Simulation summary

According to r²SCAN+rVV10, Cm2TeI2 (R-3m) has a states at the Fermi level per eV per atom of its element (Cm 6d) of 0.57, a states at the Fermi level per eV per atom of its element (Cm 5f) of 0.28, a states at the Fermi level per eV per atom of its element (Te 5s) of 0.001, a states at the Fermi level per eV per atom of its element (Te 5p) of 0.021 and a states at the Fermi level per eV per atom of its element (I 5p) of 0.029.

At the r2SCAN level, Nb2WCr (P4/mmm) shows a states at the Fermi level per eV per atom of its element (Nb 4d) of 0.56, a states at the Fermi level per eV per atom of its element (W 5d) of 0.77 and a states at the Fermi level per eV per atom of its element (Cr 3d) of 1.04.

According to r2SCAN, YScMgCo (P4mm) has a states at the Fermi level per eV per atom of its element (Y 4d) of 0.34, a states at the Fermi level per eV per atom of its element (Sc 3d) of 0.36 and a states at the Fermi level per eV per atom of its element (Co 3d) of 0.076.

At the r²SCAN+rVV10 level, La6Sn2BiSe3 (C2/m) shows a states at the Fermi level per eV per atom of its element (La 5d) of 0.35, a states at the Fermi level per eV per atom of its element (La 4f) of 0.056, a states at the Fermi level per eV per atom of its element (Sn 5s) of 0.001, a states at the Fermi level per eV per atom of its element (Sn 5p) of 0.17, a states at the Fermi level per eV per atom of its element (Bi 6s) of 0.001 and a states at the Fermi level per eV per atom of its element (Bi 6p) of 0.075.

At the r2SCAN level, NiRh4Ge2 (R-3m) shows a states at the Fermi level per eV per atom of its element (Ni 3d) of 1.02, a states at the Fermi level per eV per atom of its element (Rh 4d) of 0.48, a states at the Fermi level per eV per atom of its element (Ge 4s) of 0.021 and a states at the Fermi level per eV per atom of its element (Ge 4p) of 0.097.

According to r2SCAN, PaH2Te (Pmmn) has a states at the Fermi level per eV per atom of its element (Pa 6d) of 0.041, a states at the Fermi level per eV per atom of its element (Pa 5f) of 0.30, a states at the Fermi level per eV per atom of its element (H 1s) of 0.00, a states at the Fermi level per eV per atom of its element (Te 5s) of 0.00 and a states at the Fermi level per eV per atom of its element (Te 5p) of 0.006.

At the r2SCAN level, Sc3Pd12Zn (P4/mmm) shows a states at the Fermi level per eV per atom of its element (Sc 3d) of 0.40, a states at the Fermi level per eV per atom of its element (Pd 4d) of 0.66 and a states at the Fermi level per eV per atom of its element (Zn 3d) of 0.014.

At the r²SCAN+rVV10 level, ZrTaTe4 (C2/m) shows a states at the Fermi level per eV per atom of its element (Zr 4d) of 0.69, a states at the Fermi level per eV per atom of its element (Ta 5d) of 1.13, a states at the Fermi level per eV per atom of its element (Te 5s) of 0.009 and a states at the Fermi level per eV per atom of its element (Te 5p) of 0.20.

According to r2SCAN, CaLaPd4 (F-43m) has a states at the Fermi level per eV per atom of its element (Ca 3d) of 0.21, a states at the Fermi level per eV per atom of its element (La 5d) of 0.85, a states at the Fermi level per eV per atom of its element (La 4f) of 0.058 and a states at the Fermi level per eV per atom of its element (Pd 4d) of 0.33.

According to r2SCAN, NiZn2Ga (P6_3/mmc) has a states at the Fermi level per eV per atom of its element (Ni 3d) of 0.25, a states at the Fermi level per eV per atom of its element (Zn 3d) of 0.009, a states at the Fermi level per eV per atom of its element (Ga 4s) of 0.042 and a states at the Fermi level per eV per atom of its element (Ga 4p) of 0.39.

At the r2SCAN level, MgZrP (P4/nmm) shows a states at the Fermi level per eV per atom of its element (Zr 4d) of 0.44 and a states at the Fermi level per eV per atom of its element (P 3p) of 0.019.

According to r2SCAN, Ca2NiCu3Ge4 (P-4m2) has a states at the Fermi level per eV per atom of its element (Ca 3d) of 0.36, a states at the Fermi level per eV per atom of its element (Ni 3d) of 0.84, a states at the Fermi level per eV per atom of its element (Cu 3d) of 0.14, a states at the Fermi level per eV per atom of its element (Ge 4s) of 0.065 and a states at the Fermi level per eV per atom of its element (Ge 4p) of 0.48.

At the r2SCAN level, Sc3MgPd2 (P4/mmm) shows a states at the Fermi level per eV per atom of its element (Sc 3d) of 0.79 and a states at the Fermi level per eV per atom of its element (Pd 4d) of 0.18.

At the r2SCAN level, Ti5TaC6 (C2/m) shows a states at the Fermi level per eV per atom of its element (Ti 3d) of 0.23, a states at the Fermi level per eV per atom of its element (Ta 5d) of 0.19 and a states at the Fermi level per eV per atom of its element (C 2p) of 0.13.

According to r2SCAN, TiVWCr (F-43m) has a states at the Fermi level per eV per atom of its element (Ti 3d) of 0.77, a states at the Fermi level per eV per atom of its element (V 3d) of 0.92, a states at the Fermi level per eV per atom of its element (W 5d) of 0.38 and a states at the Fermi level per eV per atom of its element (Cr 3d) of 0.85.

According to r2SCAN, DyGa3 (Pm-3m) has a states at the Fermi level per eV per atom of its element (Dy 5d) of 0.44, a states at the Fermi level per eV per atom of its element (Ga 4s) of 0.12 and a states at the Fermi level per eV per atom of its element (Ga 4p) of 0.27.

At the r2SCAN level, C15 ZrZn2 (Fd-3m) shows a states at the Fermi level per eV per atom of its element (Zr 4d) of 0.84 and a states at the Fermi level per eV per atom of its element (Zn 3d) of 0.013.

According to r2SCAN, V2FeRh5 (Pbam) has a states at the Fermi level per eV per atom of its element (V 3d) of 0.62, a states at the Fermi level per eV per atom of its element (Fe 3d) of 0.57 and a states at the Fermi level per eV per atom of its element (Rh 4d) of 0.48.

According to r2SCAN, La12Fe6Ge (Im-3) has a states at the Fermi level per eV per atom of its element (La 5d) of 0.92, a states at the Fermi level per eV per atom of its element (La 4f) of 0.10, a states at the Fermi level per eV per atom of its element (Fe 3d) of 0.66, a states at the Fermi level per eV per atom of its element (Ge 4s) of 0.052 and a states at the Fermi level per eV per atom of its element (Ge 4p) of 0.27.

At the r2SCAN level, Y3NiSi3 (Imm2) shows a states at the Fermi level per eV per atom of its element (Y 4d) of 0.73, a states at the Fermi level per eV per atom of its element (Ni 3d) of 0.46 and a states at the Fermi level per eV per atom of its element (Si 3p) of 0.22.

At the r²SCAN+rVV10 level, Pd2VTe6 (Pnnm) shows a states at the Fermi level per eV per atom of its element (Pd 4d) of 0.21, a states at the Fermi level per eV per atom of its element (V 3d) of 0.76, a states at the Fermi level per eV per atom of its element (Te 5s) of 0.024 and a states at the Fermi level per eV per atom of its element (Te 5p) of 0.37.

According to r2SCAN, VRh2Zn (Pmmm) has a states at the Fermi level per eV per atom of its element (V 3d) of 0.78, a states at the Fermi level per eV per atom of its element (Rh 4d) of 0.41 and a states at the Fermi level per eV per atom of its element (Zn 3d) of 0.006.

According to r2SCAN, Sc3CS2 (C2/m) has a states at the Fermi level per eV per atom of its element (Sc 3d) of 0.53, a states at the Fermi level per eV per atom of its element (C 2p) of 0.059 and a states at the Fermi level per eV per atom of its element (S 3p) of 0.049.

According to r2SCAN, Y2AgSn (Amm2) has a states at the Fermi level per eV per atom of its element (Y 4d) of 0.74, a states at the Fermi level per eV per atom of its element (Ag 4d) of 0.052, a states at the Fermi level per eV per atom of its element (Sn 5s) of 0.007 and a states at the Fermi level per eV per atom of its element (Sn 5p) of 0.11.

According to r2SCAN, Li2PuZr2Se6 (C2/m) has a states at the Fermi level per eV per atom of its element (Pu 6d) of 0.23, a states at the Fermi level per eV per atom of its element (Pu 5f) of 1.63, a states at the Fermi level per eV per atom of its element (Zr 4d) of 0.76 and a states at the Fermi level per eV per atom of its element (Se 4p) of 0.055.

According to r2SCAN, Co3Ni (R-3m) has a states at the Fermi level per eV per atom of its element (Co 3d) of 0.69 and a states at the Fermi level per eV per atom of its element (Ni 3d) of 0.79.

According to r²SCAN+rVV10, FrEuZnTe3 (Cmcm) has a states at the Fermi level per eV per atom of its element (Eu 5d) of 0.061, a states at the Fermi level per eV per atom of its element (Eu 4f) of 1.63, a states at the Fermi level per eV per atom of its element (Zn 3d) of 0.012, a states at the Fermi level per eV per atom of its element (Te 5s) of 0.002 and a states at the Fermi level per eV per atom of its element (Te 5p) of 0.45.

According to r2SCAN, Y6IrZn5 (Cmmm) has a states at the Fermi level per eV per atom of its element (Y 4d) of 0.80, a states at the Fermi level per eV per atom of its element (Ir 5d) of 0.15 and a states at the Fermi level per eV per atom of its element (Zn 3d) of 0.013.

At the r2SCAN level, RhPtGa (Pnma) shows a states at the Fermi level per eV per atom of its element (Rh 4d) of 0.92, a states at the Fermi level per eV per atom of its element (Pt 5d) of 0.39, a states at the Fermi level per eV per atom of its element (Ga 4s) of 0.035 and a states at the Fermi level per eV per atom of its element (Ga 4p) of 0.11.

At the r2SCAN level, NaCe4N5 (C2/m) shows a states at the Fermi level per eV per atom of its element (Ce 5d) of 0.21, a states at the Fermi level per eV per atom of its element (Ce 4f) of 2.05 and a states at the Fermi level per eV per atom of its element (N 2p) of 0.027.

At the r²SCAN+U+rVV10 level, Fr3Co2Br8 (R-3m) shows a states at the Fermi level per eV per atom of its element (Co 3d) of 0.52 and a states at the Fermi level per eV per atom of its element (Br 4p) of 0.92.

At the r2SCAN level, Co4Sn5 (P2_1/m) shows a states at the Fermi level per eV per atom of its element (Co 3d) of 0.48, a states at the Fermi level per eV per atom of its element (Sn 5s) of 0.022 and a states at the Fermi level per eV per atom of its element (Sn 5p) of 0.13.